Calculated properties

AlScCO (P-3m1) / DFT-HSE06 / electron complexity factor (HSE06) 6.6 / HSE06 electron effective mass along the lightest direction 0.41 m0 / m<sub>e</sub>* (HSE06, heaviest direction) 2.27 m0 / HSE06 minimum direct CB1–CB2 splitting near the CBM 0.15 eV / assured electron complexity factor (HSE06) 6.6 / assured m*<sub>DOS</sub>,e (HSE06) 2.00 m0
Cd<sub>2</sub>YNaTe<sub>4</sub> (P-3m1) / DFT-HSE06 / calculated minimum direct energy gap 1.92 eV
VCoCa<sub>2</sub>O<sub>6</sub> (P2<sub>1</sub>/c) / Meep, on r²SCAN+U with the gap of HSE06 / wire-grid polarization extinction ratio (PER) at 365 nm 20.1 dB / transmittance of the wire-grid polarizer at 365 nm 70 %
Ta<sub>6</sub>O (C2/c) / DFT-r2SCAN / formation energy from the elements -0.59 eV per atom